{"compound": "Y3IrIn3Si2", "space_group": "P-62m, #189", "method": "DFT (r2SCAN)", "average Y Bader charge [e]": 1.62, "average Ir Bader charge [e]": -1.81, "average In Bader charge [e]": 0.05, "average Si Bader charge [e]": -1.60}